| Compound | Space group | Theory | Remark | net magnetization [Bohr magnetons per atom] |
|---|---|---|---|---|
| Na2PdH4 | Cmce | r2SCAN+rVV10 | - | 0.00 |
| Pd4Cu5 | No. 139 | DFT-r2SCAN | - | 0.00 |
| Sc3HgN | No. 221 | DFT-r2SCAN | - | 0.00 |
| TaOI2Br | No. 12 | HSE06+D3 | - | 0.00 |
| Sr2Bi2ZnTi3O12 | P42cm | DFT-r2SCAN | - | 0.00 |
| NiAlSi | No. 131 | DFT-r2SCAN | - | 0.00 |
| Na2BiSbSe4 | No. 8 | DFT-r2SCAN | - | 0.00 |
| CaPb4Te5 | No. 139 | r2SCAN+rVV10 | - | 0.00 |
| Cd2SnP2Se | No. 119 | DFT-r2SCAN | - | 0.00 |
| BaCa2Bi3 | Pmmm | rev-vdW-DF2 | - | 0.00 |
| YBiCl6 | No. 146 | DFT-r2SCAN | - | 0.00 |
| BSF | No. 186 | HSE06+D3 | - | 0.00 |
| CoCrWO6 | P312 | DFT-r2SCAN | the magnetic order is undecided | 0.33 |
| Li3Se4 | No. 12 | r2SCAN+D4 | - | 0.00 |
| GeSb2Te4 | No. 12 | r2SCAN+rVV10 | - | 0.00 |
| MnBe6C2N2 | No. 166 | DFT-r2SCAN | - | 0.00 |